Formula & Space group & System & Method & Remark & Result \\
\hline
gallium-doped GeO2 with a dopant concentration of 10^15 cm⁻³, annealed at 1025 °C after growth at 1150 °C, an anion share of 1 and a hydrogen partial pressure of 10^0 bar & - & - & HSE (33% exact exchange) with charged-cell correction & hydrogen from H2 or its compound with the anion, whichever gives it the lower chemical potential & acceptor level measured from the valence-band edge 0.682 eV \\
SnSe:Tl ([Tl] = 10^19.68 cm⁻³, growth temperature 400 °C, anion share 1) & - & - & VASP (PBEsol with hybrid band edges) & in holes, at the solubility limit & base-10 logarithm of the doping limit per cm³ 20.25 \\
Si: silicon with 1 Cu and 1 Li added, in charge state +1, structure 55c2ae & - & - & our DFT code (PBEsol) & - & energy change from the start -1.02 eV \\
TiC on 1.8 nm HfO2 and 0.7 nm SiO2, oxygen plane with 1 C and 2 N, contact plane with 4 Hf, second plane with 2 N & - & - & DFT-PBEsol & - & interface separation work (W_sep) 7.74 J m⁻² \\
GaAs:Be ([Be] = 10^18.1 cm⁻³, growth temperature 675 °C, anion share 0.8) & - & - & VASP (PBEsol) & in holes, at the solubility limit & base-10 logarithm of the doping limit per cm³ 20.62 \\
(001) Ru2BaSb2 surface & I4/mmm & - & DFT-r2SCAN & - & electron work function 1.61 eV \\
LaTeF & P63/mmc & - & DFT-r2SCAN & - & magnetic moment 0.00 Bohr magnetons per atom \\
TaC–HfO2–SiO2 heterostructure with 2.1 nm of HfO2, 0.5 nm of SiO2, an oxygen plane hosting 3 N and a contact plane hosting 3 Ru & - & - & PBEsol rigid separation & - & interface separation work (W_sep) 6.09 J m⁻² \\
4H-SiC sample with 10^20.1 aluminum impurity atoms per cubic centimeter, grown at an anion share of 1 and a temperature of 2200 °C & - & - & HSE06 with charged-cell correction & - & acceptor level measured from the valence-band edge 0.213 eV \\
Ga6HfDy & Fm-3m & - & BEEF-vdW & 4f moments left out & magnetic moment 0.00 Bohr magnetons per atom \\
NbNaN2 & I-42d & ion: Na, by: vacancy, directions: 3 & r²SCAN (on a learned potential's structures, which DFT didn't relax again where its forces were small, with any size correction from that potential's own relaxations) & - & 3D Na vacancy migration barrier 0.27 eV \\
Ca2PBr & I41/amd & ion: Ca, by: vacancy, directions: 3 & r²SCAN (on a learned potential's structures, which DFT didn't relax again where its forces were small, with any size correction from that potential's own relaxations) & - & 3D Ca vacancy migration barrier 1.67 eV \\
solid solution of 8 mol% GaSb in GaAs, Zn-doped at a level of 10^16.1 cm⁻³, grown under hydrogen (10^−1 bar, 500 °C, anion share 0.2) and thermally annealed at 400 °C & - & - & VASP (PBEsol with hybrid band edges) & an upper limit & log10(compensating charge concentration [cm^-3]) 12 \\
LuKO2 & R-3m & - & DD-r²SCANH with spin-orbit coupling & - & offset of the lowest direct gap above the band gap computed with DD-r²SCANH 0.00 eV \\
MoTe2, doped with 10^20.35 cm⁻³ Nb, grown at 800 °C with anion share 0.6 and 10^−4 bar of hydrogen, annealed at 675 °C & - & - & HSE06 defect energies with mass action & in holes, at the solubility limit & base-10 logarithm of the doping limit per cm³ 21.03 \\
GaP, doped with 10^19 cm⁻³ Be, grown at 750 °C with anion share 0.4 & - & - & our DFT code (r²SCAN) & - & log10 p (cm^-3) 19.00; supersaturation of the dopant -0.341 eV \\